Simulation summary

Task: estimate the PET-OMAD-S+D3(BJ) (machine-learned potential) result for Si2O3H2 (R-3) (+1.2% uniaxial strain along [0001]).
Answer: strain energy E_s 0.087 meV atom⁻¹ and uniaxial stress σ (positive in tension) 0.234 GPa

Q: What does DFT-PBEsol give for spinel GeFe2O4 (+2.4% (110) biaxial strain) (remark: doubtful)?
A: The strain energy E_s is 8.136 meV atom⁻¹.

Q: What does PET-MAD-S 1.6+D3(BJ) (machine-learned potential) give for a two-dimensional structure of HfTiAs2Br2 (biaxially strained in plane by +1%)?
A: The strain energy E_s is 1.842 meV atom⁻¹ and the average in-plane stress (tensile positive) is 0.732 N/m.

Task: estimate the DFT-PBE result for tetragonal HfZrO4 (P-4m2) (-0.8% (110) biaxial strain).
Answer: strain energy E_s 1.943 meV atom⁻¹ and mean in-plane normal stress in the tension-positive convention -3.187 GPa

Q: What does WC give for antiperovskite Ca3SnO (strained +1.2% in shear between [001] and [110])?
A: The strain energy E_s is 0.537 meV atom⁻¹ and the tangential stress is 0.659 GPa.

Task: estimate the CHGNet 0.3.0 (machine-learned potential) result for rhombohedral Zr4WC5 (R-3m) (+1.2% strain applied along the [0001] axis).
Answer: strain energy E_s 1.167 meV atom⁻¹ and uniaxial stress σ (positive in tension) 2.570 GPa

Q: What does PET-OMat-S (machine-learned potential) give for a two-dimensional structure of MnGa2S4 (biaxially strained in plane by +1.5%)?
A: The strain energy E_s is 2.939 meV atom⁻¹ and the average in-plane stress (tensile positive) is 1.785 N/m.

Q: What does PET-MAD-S 1.6 (machine-learned potential) give for rhombohedral Ba2BiTaO6 (R-3) (+2% (0001) biaxial strain)?
A: The strain energy E_s is 8.842 meV atom⁻¹ and the mean in-plane normal stress in the tension-positive convention is 4.491 GPa.

Task: estimate the PET-OMAD-S (machine-learned potential) result for tetragonal Al2Au (I4/mcm) (+0.75% (110) biaxial strain).
Answer: strain energy E_s 0.625 meV atom⁻¹ and mean in-plane normal stress in the tension-positive convention 0.735 GPa

Q: What does PET-OMAD-S (machine-learned potential) give for monoclinic CaMgZn4As4 (P2/m) (-2.4% (001) biaxial strain)?
A: The strain energy E_s is 9.238 meV atom⁻¹ and the mean in-plane normal stress in the tension-positive convention is -3.214 GPa.

Task: estimate the PET-OMat-S (machine-learned potential) result for tetragonal VTaC2 (I41/amd) (uniaxial ε_[100] = +2%, ε_⊥ = 0).
Answer: strain energy E_s 7.071 meV atom⁻¹ and uniaxial stress σ (positive in tension) 10.72 GPa

Task: estimate the MACE-MPA-0 (machine-learned potential) result for monoclinic GaAl2BP4 (Pm) (-1% (001) biaxial strain).
Answer: strain energy E_s 1.367 meV atom⁻¹ and mean in-plane normal stress in the tension-positive convention -1.187 GPa

Task: estimate the DFT-PBE result for orthorhombic SrAl2ZrO6 (Imm2) (-0.8% (001) biaxial strain).
Answer: strain energy E_s 1.487 meV atom⁻¹ and mean in-plane normal stress in the tension-positive convention -2.502 GPa

Q: What does PET-OMat-S (machine-learned potential) give for tetragonal LaAlGe (I41md) (-0.75% strain applied along the [110] axis)?
A: The strain energy E_s is 0.503 meV atom⁻¹ and the uniaxial stress σ (positive in tension) is -0.936 GPa.

Q: What does PET-MAD-S 1.6 (machine-learned potential) give for rhombohedral InGaZnO4 (R3m) (+2.4% (0001) biaxial strain)?
A: The strain energy E_s is 10.60 meV atom⁻¹ and the mean in-plane normal stress in the tension-positive convention is 5.878 GPa.

Task: estimate the MACE-MPA-0 (machine-learned potential) result for orthorhombic CaCeZr2O7 (Imma) (+3% (100) biaxial strain).
Answer: strain energy E_s 19.70 meV atom⁻¹ and mean in-plane normal stress in the tension-positive convention 7.309 GPa